| compound | system | method | remark | pristine-wall migration barrier for the same area of wall [eV] |
|---|---|---|---|---|
| a proton bound to N at the 180° domain wall on (21-30) in wurtzite AlN | an IDB* with a kink every 2½ cells, whose step moves those kinks, charge +1, one defect per 123 Å² of wall | r2SCAN+rVV10 | not checked against measurements | 1.518 |
| Si_Hf–V_O complex at the 180° (100) domain wall in orthorhombic Pca2_1 Hf0.5Zr0.5O2 | tetragonal pattern reversed, polar layers in registry, cation order in alternating planes along c, q = 0, defect at (0, 0, 0) and (0.25, -0.25, 0.25) in fractional coordinates of the non-polar parent cell, CN = 3 O site, 51 Å² of wall per defect, O goes through the cation plane during motion | r2SCAN on r2SCAN+rVV10 geometries | not checked against measurements | 0.105 |
| Y_Hf–V_O complex at the 180° (110) domain wall in orthorhombic Pca2_1 Hf0.5Zr0.5O2 | tetragonal pattern reversed, polar layers in registry, cation order in alternating planes along c, q = +1, defect at (0, 0, 0) and (0.25, -0.25, 0.25) in fractional coordinates of the non-polar parent cell, CN = 3 O site, 74 Å² of wall per defect, O goes through the cation plane during motion | r2SCAN on r2SCAN+rVV10 geometries | not checked against measurements; depends on the cell's width | 0.262 |
| a vacancy of O at the 180° domain wall on (010) in polar orthorhombic (Pca21) HfO2 | with the tetragonal pattern kept and the polar layers in register, at +1% biaxial strain across the polar axis, charge +2, defect at (0.25, 0.75, 0.25) of the non-polar parent's cell, 3-fold O site, one defect per 53 Å² of wall, wall moving with oxygen staying in its cation tetrahedron | PBEsol on r2SCAN+rVV10 geometries | not checked against measurements | 0.288 |